First-principles data

amorphous In-Ga-Zn oxide (In:Ga:Zn = 1:1:2), Ga atom (neighbours O at 1.82, 1.88 and 1.91 Å; nearest metal Zn at 2.89 Å; 4.85 Å from the defect) with the most spin in its sphere at an O vacancy (charge +1; the missing O was bonded to 2 Ga and 1 Zn; nearest metals Ga at 1.9 Å, Zn at 2.3 Å, Ga at 2.4 Å, Zn at 3.1 Å and Ga at 3.5 Å) by HSE06 on r²SCAN geometries (remark: not checked against measurements; a learned potential made the glass; this method's Ga and In couplings were 30 to 70% too small in two measured radicals; the isotropic part lacks core polarization; this form is never the stable one in HSE06) -> ⁶⁹Ga isotropic HFC constant 2037 MHz, ⁶⁹Ga hyperfine tensor principal component with the smallest absolute value 1971 MHz, intermediate-magnitude principal component of the gallium-69 hyperfine interaction 1973 MHz, gallium-69 principal hyperfine parameter A of largest magnitude 2166 MHz
amorphous phase of In-Ga-Zn-O with 1:4:1 cation stoichiometry, Ga atom (neighbours O at 1.88, 1.90 and 1.90 Å; nearest metal Ga at 2.66 Å; 1.44 Å from the defect) at an O vacancy with one H 3.0 Å away (charge 0; as a hydroxyl; the missing O was bonded to 1 In and 2 Ga; the metals nearest to the vacant site are Ga at 1.4 Å, In at 1.7 Å, Ga at 1.7 Å, Ga at 3.3 Å and Ga at 3.4 Å) by LAK on r²SCAN geometries (remark: not checked against measurements; a learned potential made the glass; it may ionize in a larger cell; the isotropic part lacks core polarization) -> ⁶⁹Ga isotropic HFC constant -359 MHz, ⁶⁹Ga hyperfine tensor principal component with the smallest absolute value -315 MHz, intermediate-magnitude principal component of the gallium-69 hyperfine interaction -374 MHz, gallium-69 principal hyperfine parameter A of largest magnitude -387 MHz
amorphous Ga-Zn mixed oxide with a molar Ga-to-Zn ratio of 1:2, Ga atom (neighbours O at 1.88, 1.95, 1.97 and 2.05 Å; nearest metal Zn at 2.76 Å; 2.64 Å from the defect) with the most spin in its sphere at an O vacancy holding one H (charge 0; as H on metal; the missing O was bonded to 2 Ga and 1 Zn; nearest metals Zn at 1.6 Å, Ga at 2.0 Å, Ga at 2.6 Å, Ga at 3.2 Å and Zn at 3.2 Å) by HSE06 on r²SCAN geometries (remark: not checked against measurements; a learned potential made the glass; it may ionize in a larger cell; this method's Ga and In couplings were 30 to 70% too small in two measured radicals; the isotropic part lacks core polarization; this form is never the stable one in HSE06) -> ⁶⁹Ga isotropic HFC constant 1889 MHz, ⁶⁹Ga hyperfine tensor principal component with the smallest absolute value 1828 MHz, intermediate-magnitude principal component of the gallium-69 hyperfine interaction 1832 MHz, gallium-69 principal hyperfine parameter A of largest magnitude 2008 MHz
amorphous In-Ga mixed oxide with a molar In-to-Ga ratio of 1:1, Ga atom (neighbours O at 1.82, 1.85 and 1.91 Å; H at 1.60 Å; nearest metal In at 2.94 Å; 1.6 Å from the defect) at an O vacancy holding one H (charge 0; as H on metal; the missing O was bonded to 1 In and 2 Ga; nearest metals Ga at 2.0 Å, Ga at 2.3 Å, In at 2.4 Å, In at 2.7 Å and In at 3.5 Å) by r²SCAN (remark: not checked against measurements; a learned potential made the glass; this method's Ga and In couplings were 30 to 70% too small in two measured radicals; the isotropic part lacks core polarization; this form is never the stable one in HSE06) -> ⁶⁹Ga isotropic HFC constant 136 MHz, ⁶⁹Ga hyperfine tensor principal component with the smallest absolute value 128 MHz, intermediate-magnitude principal component of the gallium-69 hyperfine interaction 128 MHz, gallium-69 principal hyperfine parameter A of largest magnitude 151 MHz